{"formula": "HfTi2Al2", "case": "(100)-oriented film, about 7 Å thick (on the ordered crystal's own axes), with Mg for the outermost Al", "xc": "PBEsol", "remark": "doubtful", "magnetic moment [Bohr magnetons per atom]": 0.11}